According to r2SCAN meta-GGA, Cu₃AsSe₄ (P4̄3m) (remark: without LO-TO splitting) has a highest zone-center phonon frequency of 217 cm-1.
According to HSE06 hybrid DFT, Ti₃S (Cmcm) has a theoretical band gap of 0.00 eV. In experiments on Ti3S (phase not stated), the band gap is 0 eV (metallic, no gap).
According to PET-OMAD-S (machine-learned potential), AuPd₂Sn₂Sb (R3̄m) has a lowest optical phonon at the zone centre (negative if imaginary) of -43.21 cm⁻¹.
At the DFT (PBEsol) level, Nb₄InSiC₂ (P6̄m2) shows a bulk modulus of 192 GPa.
At the HISS+SOC level, LaPtCu4 (P-6m2) shows a density of states within about 0.2 eV of the Fermi level of 0.355 states/eV per atom.
According to RS-DDH, YAgPb₂S₄ (P2/m) (same cell size and shape as YAgSn₂S₄) has a theoretical smallest direct gap of 1.830 eV.
According to r2SCAN meta-GGA, Ag₂ZnSiTe₄ (I4̄) has a mean electron effective mass of 0.11 m_e.
According to SevenNet-0 (machine-learned potential), hcp aluminum (uniaxial [0001] strain of +1.6%, laterally clamped) (remark: without LO-TO splitting) has a highest zone-center phonon frequency of 214 cm-1.
According to HSE06 hybrid DFT, InAl7As5P3 (R3m) has a theoretical smallest direct gap of 2.061 eV.
At the r2SCAN+rVV10 level, FeNi2CuN (P4/mmm) shows a density of states within about 0.4 eV of the Fermi level of 0.779 states/eV per atom, a spin polarisation near the Fermi level of -47.92 % and a largest spin moment on one atom of 2.700 μB.
According to r2SCAN meta-GGA, LiInSe₂ (lithium indium diselenide) (I4̄2d) (same cell size and shape as LiGaSe₂) has a lowest optical phonon at the zone centre (negative if imaginary) of 56.67 cm⁻¹, a mean electronic relative permittivity of 5.514, a long-wavelength refractive index (mean over directions) of 2.348 and a birefringence (extraordinary less ordinary index) of 0.013. Measurements on LiInSe2 (Pna21) find a refractive index of 2.5178 (single crystal, at 550 nm, middle principal value, as-grown crystal, n_Y).
According to HSE06 hybrid DFT, ordered Mg₀.₂₅Zn₀.₂₅Hg₀.₅O (P1̄) has a mean distance from Zn to its 6 nearest neighbours of 2.172 Å.